Computed values

Crystal; Symmetry; System; Method; Remark; Result
ZrSi2Ge3; Cm; -; PET-OMAD-S (machine-learned potential); -; volume 20.0 Å³ per atom
trigonal ScGaAl2N4; P3m1; +1.5% biaxial strain in the (0001) plane, other dimensions held; PBEsol; -; "mean distance to the nearest neighbour 1.943 Å; shortest distance from Ga to its first shell of neighbours 1.979 Å; longest distance from Ga to its first shell of neighbours 1.982 Å"
YScSi2O7; C2; +1% biaxial strain in the (001) plane, other dimensions held; PET-OMAD-S (machine-learned potential); -; "energy relative to the unstrained cell 2.494 meV/atom; mean in-plane stress, positive in tension 3.236 GPa"
tetragonal Ba2RuNbO6; P4/mmm; -; PBE; doubtful; spin polarisation near the Fermi level -38.63 %